Computed values

revPBE predicts that SnIn (Pm-3m) (remark: doubtful: it includes the strain energy of another functional's geometry) has an E − E(C2/m) of 18.15 meV atom⁻¹.